We ran ωB97X-D3(BJ) on the transition state of the gas-phase reaction Al(CH3CH(CH3)O)(CH3)2 + cyclo[OSiH2OSiH2OSiH2] → Al(OSiH2OSiH2OSiH2OCH(CH3)2)(CH3)2 (singlet path, step 2 of 2; second reactant: a molecular model of a siloxane ring of three Si; surface modeled: silica) and found that its Al–O distance (bond broken in the reaction) is 1.84 Å, its Mayer bond order (MBO) of the Al–O bond cleaved during the reaction is 0.60, its Si–O distance (bond broken in the reaction) is 1.89 Å, its Mayer bond order (MBO) of the Si–O bond cleaved during the reaction is 0.65, its distance between the Al and O atoms that become bonded in the reaction is 1.85 Å and its MBO of the Al–O bond that forms in the reaction is 0.63.

We ran PBE0-D3(BJ) on gaseous Al(CH3CH(CH3)O)Cl2 and found that its Al-L bond length (L = O donor atom, central Al) is 1.663 Å, its Al-L bond length (L = Cl donor atom, central Al) is 2.083 Å, its partial charge on the central Al from intrinsic atomic orbitals is 1.18 e and its Bader charge on the central Al is 2.45 e.

We ran ωB97X-D3(BJ) on gaseous Al(dmae) (name: (2-dimethylaminoethoxo)aluminium) and found that its Al–O distance is 1.758 Å, its Al–N distance is 2.286 Å and its N–Al–O valence angle is 81 degrees.

When gaseous Al(acac)Cl2 (acac: acetylacetonate) is calculated with PBE0-D3(BJ), the Al-L bond length (L = O donor atom, central Al) is 1.798 Å, the Al-L bond length (L = Cl donor atom, central Al) is 2.10 Å, the partial charge on the central Al from intrinsic atomic orbitals is 1.17 e and the Bader charge on the central Al is 2.50 e.